Simulation summary

Task: estimate the r²SCAN result for Ca2Pt2Zn3Ga [Cm].
Answer: imaginary dielectric function ε_2 (interband only) at 0.5 eV 76, imaginary dielectric function ε_2 (interband only) at 0.75 eV 47, imaginary dielectric function ε_2 (interband only) at 1 eV 33, imaginary dielectric function ε_2 (interband only) at 1.25 eV 28, imaginary dielectric function ε_2 (interband only) at 1.5 eV 25 and imaginary dielectric function ε_2 (interband only) at 2 eV 15

Task: estimate the r²SCAN result for Ni2SnTa [P63/mmc].
Answer: imaginary dielectric function ε_2 (interband only) at 0.5 eV 18, imaginary dielectric function ε_2 (interband only) at 0.75 eV 13, imaginary dielectric function ε_2 (interband only) at 1 eV 28, imaginary dielectric function ε_2 (interband only) at 1.25 eV 23, imaginary dielectric function ε_2 (interband only) at 1.5 eV 22 and imaginary dielectric function ε_2 (interband only) at 2 eV 18